Formula  Symmetry  Case  Functional  Remark  ΔE_sub [eV]
Cd4Hg2S5Se  Cm, monoclinic  point defect Cl_S (site 1 of 5), on 1 of 15 sublattice sites  PBEsol  -  0.16
tetragonal AgInSe2  -  point defect Pb_In, on 1 of 8 sublattice sites  PBE  -  0.92
barium germanide BaGe  Cmcm, orthorhombic  point defect K_Ba, on 1 of 16 sublattice sites  LDA  -  1.03
magnesium zinc cadmium oxide Mg3Zn2CdO6  P31m, trigonal  point defect Ga_Zn, on 1 of 6 sublattice sites  vdW-DF-C09  doubtful: it includes the strain energy of another functional's geometry  -0.24
ordered Hf0.5Ti0.5C  R-3m, rhombohedral  point defect O_C, on 1 of 14 sublattice sites  AM05  doubtful: it includes the strain energy of another functional's geometry  -4.49
Mo3NbS4Se4  P3m1, trigonal  point defect As_Se (site 1 of 4), on 1 of 12 sublattice sites  PET-OMAD-S (machine-learned potential)  doubtful: it includes the strain energy of another functional's geometry  1.12
Ni-Ru-Al compound NiRu3Al4  Im-3m, cubic  point defect Pt_Ni, on 1 of 4 sublattice sites  LDA  doubtful: it includes the strain energy of another functional's geometry  -0.97
strontium palladium oxide Sr2PdO3  Immm, orthorhombic  point defect Au_Pd, on 1 of 5 sublattice sites  LAK  doubtful: it includes the strain energy of another functional's geometry  1.46
Zr2Sn2S5Se3  Cm  P substituting for S (site 2 of 3), 1 in 10  LDA  -  2.37
Ga4Al4As3Sb5  P1, triclinic  point defect Te_Sb (site 5 of 5), on 1 of 10 sublattice sites  PBEsol  doubtful: it includes the strain energy of another functional's geometry  -0.02
CdSnSb2  R3m  S substituting for Sb (next to 1 Cd and 3 Sn), 1 in 14  PBEsol  -  -0.01
HfTa2C3  C2/m  V substituting for Ta, 1 in 10  r2SCAN  -  0.81
PbSn2O3  P21/m  Bi substituting for Sn (site 2 of 2), 1 in 8  r2SCAN  doubtful: it includes the strain energy of another functional's geometry  1.60
GeSi4C  P3m1, trigonal  point defect Sb_Ge, on 1 of 4 sublattice sites  r2SCAN  -  0.69
titanium carbide Ti8C5  R-3m, rhombohedral  point defect O_C (site 2 of 3), on 1 of 10 sublattice sites  vdW-DF2  doubtful: it includes the strain energy of another functional's geometry  -4.24
β-Sn3N4  P63/m, hexagonal  point defect Al_Sn, on 1 of 12 sublattice sites  PET-OMat-S (machine-learned potential)  -  -1.99